Computed values

Compound & Case & Functional & Remark & Quadrupole coupling C_Q of ¹⁷O [MHz] & Field-gradient asymmetry η \\
\hline
amorphous-phase InGaZnO4 & O atom (bonded to 1 In, 1 Ga and 2 Zn at 1.85 to 2.44 Å), defect-free, quenched sample 3 & r²SCAN & such values missed their lab check; a learned potential made the glass & 3.48 & 0.40 \\